Calculated properties

Task: estimate the r2SCAN result for Cl substituting for C in TaMo3CN3 (space group P3m1) (1 in 4).
Answer: lattice parameter a 2.905 Å, cell length c 11.59 Å, average of the 6 shortest interatomic distances from the doping site 2.345 Å and atomic volume change ΔΩ/Ω0 2.499 %

Q: What does PBEsol give for the (110) surface of MoIr5 (space group C2/m) (10.4 Å film)?
A: The density of states within about 0.2 eV of the Fermi energy is 1.041 states/eV per atom.